{"formula": "rhombohedral KReBr₆", "sg": "R3̄, rhombohedral", "case": "-2% biaxial strain in the (0001) plane", "xc": "OFR2", "magnetization M [μB per atom]": 0.25}